Calculated properties

According to ωB97M(2)//PBE0-D3(BJ), the gas-phase reaction AlMe2Cl + H2O → AlMe2(OH) + HCl (remark: not checked against measurements) has a reaction enthalpy at 298 K of 28.4 kJ/mol.
According to r2SCAN-D4//PBE0-D3(BJ), the gas-phase reaction Ta(NMe2)5 + H2 → TaH(NMe2)4 + HNMe2 (remark: not checked against measurements) has a reaction enthalpy at 298 K of 59.8 kJ/mol.
According to r2SCAN-D4//PBE0-D3(BJ), the gas-phase reaction WBr6 + H2 → WHBr5 + HBr (remark: not checked against measurements) has a reaction enthalpy at 298 K of 74.9 kJ/mol.
At the r2SCAN-D4//ωB97X-D3(BJ) level, the gas-phase protolysis TiCl4 + (CH3)3CNH2 → Ti((CH3)3CNH)Cl3 + HCl (remark: the same calculation in ωB97M-V missed its lab check on transition metals' reaction enthalpies) shows a reaction enthalpy at 298 K of 41.6 kJ/mol.
According to ωB97M(2)//PBE0-D3(BJ), the gas-phase reaction SiH3(NiPr2) → SiH4 + iPrN=CMe2 (remark: not checked against measurements) has a reaction enthalpy at 298 K of 105.5 kJ/mol.
According to PW6B95-D3(BJ)//ωB97X-D3(BJ), the gas-phase reaction Al(CH₃)₂Cl + HCOOH → Al(HCOO)(CH₃)Cl + CH₄ has a reaction enthalpy at 298 K of -205.5 kJ/mol.
According to ωB97M-V//PBE0-D3(BJ), the gas-phase reaction Pt(CH3)2(CO)2 → Pt(CH3)(CO)2 + CH3 (remark: not checked against measurements) has a reaction enthalpy at 298 K of 273.7 kJ/mol.
According to PW6B95-D3(BJ)//ωB97X-D3(BJ), the gas-phase silylation Si(CH3)3(N(CH3)2) + SiH4 → CH3N(CH3)Si(CH3)2SiH3 + CH4 (remark: not checked against measurements) has a reaction enthalpy at 298 K of 0.8 kJ/mol.
At the PBE0-D3(BJ)//ωB97X-D3(BJ) level, the gas-phase reaction Zr(N(CH3)2)4 + cyclo[NHSiH2NHSiH2] → Zr(cyclo[NSiH2NHSiH2])(N(CH3)2)3 + HN(CH3)2 (second reactant: a molecular model of a silazane ring of two Si; surface modeled: silicon nitride) (remark: not checked against measurements; a structure keeps a stray imaginary mode) shows a reaction enthalpy at 298 K of -32.6 kJ/mol.
At the PBE0-D3(BJ)//ωB97X-D3(BJ) level, the vapor-phase conversion of Co(CH₂CHCH₂)(CO)₃ and AlH₃ into CoH(CO)₃ and AlH₂(CH₂CHCH₂) by exchange of ligands (remark: not checked against measurements) shows a reaction enthalpy at 298 K of 37.8 kJ/mol.
According to ωB97M(2)//PBE0-D3(BJ), the gas-phase reaction SbH2(SMe) → SbH + MeSH (remark: not checked against measurements) has a reaction enthalpy at 298 K of 133.5 kJ/mol.
At the PBE0-D3(BJ) level, the gas-phase reaction Zr(OMe)3(OEt) → ZrH(OMe)3 + MeCHO (remark: not checked against measurements) shows a reaction enthalpy at 298 K of 233.0 kJ/mol and a reaction entropy at 298 K and 1 bar of 158 J/(mol K).